crystal & space group & case & functional & result \\
\hline
Br1 Cl2 Cs1 Pb1 & P4/mmm & - & r²SCAN & mean electron effective mass 0.22 m_e \\
Co1 Ge2 Pd1 Pt2 Si2 & I4mm & (001) biaxial strain, ε = +1.5% & PBEsol & volume 14.4 Å³/atom \\
Cd1 Te2 Zn1 & P3m1 & - & WC & calculated smallest direct gap 0.679 eV \\
AlVO4 & Cmmm & - & GW (G₀W₀@PBE) & calculated smallest direct gap 1.377 eV \\